With r²SCAN+rVV10, we obtain for the reaction [C5H9O2]* + Ru(tmm)(CO)3 → [C5H9O2]Ru(tmm)(CO)2* + CO (Ru(tmm)(CO)3 = tricarbonyl(trimethylenemethane)ruthenium) at a full inhibitor layer of pivalic acid (bound by tBuCOOH + OH* → C5H9O2* + H2O; 0.7 per nm²) on SiOCH model surface of methylated a-SiO2 (2.8 Si-CH3/nm², 1.4 OH/nm²) (supercell area of 1.45 nm²) (remark: not checked against measurements; an unconfirmed saddle; one patch of a glass that a learned potential made; the slab may have a lower form) a transition-state level, with the zero of energy at the separated reactants of 1.63 eV and an activation barrier from the adsorbed state of 2.18 eV.
With HSE06-D3(BJ)//r²SCAN+rVV10, we obtain for the reaction N-H* + Mo(MeCp)(CO)2(NO) → N-Mo(CO)2(NO)* + MeCpH (Mo(MeCp)(CO)2(NO) = dicarbonyl(methylcyclopentadienyl)(nitrosyl)molybdenum) at a full inhibitor layer of acetylacetone (enol) (bound by Hacac + NH2* → C5H7O2* + NH3; 3.4 per nm²) on amorphous Si3N4 with 4.3 NH2 and 4.3 NH per nm² (1.16 nm² cell) (remark: not checked against measurements; from a constrained structure, not a true saddle; its edge-sharing tetrahedra may be unusually reactive; one patch of a glass that a learned potential made; the slab has a lower form) a transition-state level, with the zero of energy at the separated reactants of 5.19 eV, an activation barrier from the adsorbed state of 5.83 eV and a ΔE‡ shift of the TS level by the inhibitor (inhibited − uninhibited, best site on each) of 4.71 eV.
With optB88-vdW//r²SCAN+rVV10, we obtain for the reaction Ru(EtCp)2 → C14H17Ru* + H* (by C-H scission; Ru(EtCp)2 = bis(ethylcyclopentadienyl)ruthenium) at a full inhibitor layer of trimethoxy(propyl)silane (bound by Si(nPr)(OMe)3 → SiC5H13O2* + CH2O* + ½ H2; 2.0 per nm²), less one molecule per cell, on clean W(110) (supercell area of 1.48 nm²) (remark: not checked against measurements; the reference layer relaxed to a lower form) a transition-state level, with the zero of energy at the separated reactants of -1.26 eV, an activation barrier from the adsorbed state of 0.42 eV, a ΔE‡ shift of the TS level by the inhibitor (inhibited − uninhibited, best site on each) of 1.86 eV and an energy change of reaction from isolated reactants to adsorbed products of -2.14 eV.
Calculations on the reaction O-H* + HfCp2Cl2 → O-Hf(C5H5)2Cl* + HCl (HfCp2Cl2 = dichlorobis(cyclopentadienyl)hafnium) at a full inhibitor layer of bis(dimethylamino)dimethylsilane (bound by SiMe2(NMe2)2 + H* → SiC4H12N* + C2H7N; 1.7 per nm²) on amorphous HfO2 with 6.7 OH/nm² (supercell area of 1.19 nm²) with r²SCAN+rVV10 (remark: not checked against measurements; from a constrained structure, not a true saddle; one patch of a glass that a learned potential made) yield a transition-state level, with the zero of energy at the separated reactants of 0.73 eV, an activation barrier from the adsorbed state of 1.40 eV and a ΔE‡ shift of the TS level by the inhibitor (inhibited − uninhibited, best site on each) of 1.29 eV.
With HSE06-D3(BJ)//r²SCAN+rVV10, we obtain for the reaction O-H* + MoO2Cl2 → O-MoO2Cl* + HCl at a full inhibitor layer of butylphosphonic acid (bound by BuPO3H2 + OH* → PC4H10O3* + H2O; 3.4 per nm²), less one molecule per cell, on amorphous TiO2 with 4.1 OH/nm² (supercell area of 1.46 nm²) (remark: not checked against measurements; a lower path may exist; an unconfirmed saddle; one patch of a glass that a learned potential made; the reference layer relaxed to a lower form) a transition-state level, with the zero of energy at the separated reactants of 0.37 eV, an activation barrier from the adsorbed state of 1.31 eV and a ΔE‡ shift of the TS level by the inhibitor (inhibited − uninhibited, best site on each) of 1.44 eV.
Calculations on the reaction Ru(EtCp)2 → C14H17Ru* + H* (by C-H scission; Ru(EtCp)2 = bis(ethylcyclopentadienyl)ruthenium) at a full inhibitor layer of butanoic acid (bound by nPrCOOH → C4H7O2* + ½ H2; 6.3 per nm²) on clean Ru(0001) (supercell area of 1.57 nm²) with r²SCAN+rVV10 (remark: not checked against measurements; a structure isn't fully relaxed; from a constrained structure, not a true saddle; the inhibitors move aside, over an unknown barrier) yield a transition-state level, with the zero of energy at the separated reactants of 3.80 eV, an activation barrier from the adsorbed state of 4.34 eV and a ΔE‡ shift of the TS level by the inhibitor (inhibited − uninhibited, best site on each) of 6.09 eV.
With r²SCAN+rVV10, we obtain for the reaction O-[C5H13O2Si]* + MoCl5 → O-MoCl4* + [C5H13O2Si]Cl at a full inhibitor layer of trimethoxy(propyl)silane (bound by Si(nPr)(OMe)3 + H* → SiC5H13O2* + CH4O; 1.8 per nm²) on TiN(111), with a full layer of O in the places of the next N, and H on one O in three (1.62 nm² cell) (remark: not checked against measurements) a transition-state level, with the zero of energy at the separated reactants of 0.34 eV, an energy change of reaction from isolated reactants to adsorbed products of -1.04 eV and a ΔE, separated reactants → separated products of -0.64 eV.
Calculations on the reaction O-H* + MoO2Cl2 → O-MoO2Cl* + HCl at a full inhibitor layer of isopropanol (bound by iPrOH + OH* → C3H7O* + H2O; 3.6 per nm²), less one molecule per cell, on amorphous Al2O3 with 7.2 OH/nm² (supercell area of 1.11 nm²) with r²SCAN+rVV10 (remark: not checked against measurements; one patch of a glass that a learned potential made; the slab has a lower form) yield a transition-state level, with the zero of energy at the separated reactants of -0.15 eV, an activation barrier from the adsorbed state of 1.12 eV, an energy change of reaction from isolated reactants to adsorbed products of -0.48 eV and a ΔE, separated reactants → separated products of -0.24 eV.
With optB88-vdW//r²SCAN+rVV10, we obtain for the reaction O-[C4H12NSi]* + HfCl4 → O-HfCl3* + [C4H12NSi]Cl* at a full inhibitor layer of bis(dimethylamino)dimethylsilane (bound by SiMe2(NMe2)2 + H* → SiC4H12N* + C2H7N; 2.3 per nm²), less one molecule per cell, on hydroxylated monoclinic ZrO2(-111), with 4.5 bridging OH per nm² (1.33 nm² cell) (remark: not checked against measurements) a transition-state level, with the zero of energy at the separated reactants of -0.57 eV, an activation barrier from the adsorbed state of 2.46 eV and an energy change of reaction from isolated reactants to adsorbed products of -1.69 eV.
Calculations on the reaction [C6H5S]* + Ru(tmm)(CO)3 → [C6H5S]Ru(tmm)(CO)2* + CO (Ru(tmm)(CO)3 = tricarbonyl(trimethylenemethane)ruthenium) at a full inhibitor layer of benzenethiol (bound by PhSH → C6H5S* + ½ H2; 5.4 per nm²) on clean Cu(111) (supercell area of 1.48 nm²) with r²SCAN+rVV10 (remark: not checked against measurements; from a constrained structure, not a true saddle) yield a transition-state level, with the zero of energy at the separated reactants of 9.21 eV and an activation barrier from the adsorbed state of 9.60 eV.